Computed values

monoclinic BiYSb2O8 (P2/c) | DFT (r2SCAN) | magnetic moment 0.0 μB/atom
tetragonal In2SnSe (indium tin selenide) (I-42d) | hybrid DFT (HSE06) | magnetic moment 0.0 μB/atom
Na2CuAsSe2S2 (C2) | DFT (r2SCAN) | magnetic moment 0.0 μB/atom
triclinic TaHf3AgCaBa2O12 (P1) | DFT (r2SCAN) | magnetic moment 0.0 μB/atom
LiAlW2N4 (Pnnm) | DFT (r2SCAN) | magnetic moment 0.0 μB/atom
tetragonal Hf2Ni2GaSb (hafnium nickel gallium antimonide) (I-42d) | DFT (r2SCAN) | magnetic moment 0.0 μB/atom
hexagonal Tb2Fe12As7 (terbium iron arsenide) (P-6) | DFT (r2SCAN) (remark: 4f moments left out) | magnetic moment 0.0 μB/atom
tetragonal PbSnO2 (lead tin oxide) (P4mm) | DFT (r2SCAN) | magnetic moment 0.0 μB/atom
epsilon-molybdenum(VI) oxide | r²SCAN+rVV10 | magnetic moment 0.0 μB/atom
monoclinic Sc3Zr3TaN8 (scandium zirconium tantalum nitride) (P2/m) | DFT (r2SCAN) | magnetic moment 0.0 μB/atom
marshite (copper iodide) | HSEsol | magnetic moment 0.0 μB/atom
triclinic BaTeF6 (P-1) | r²SCAN+rVV10 | magnetic moment 0.0 μB/atom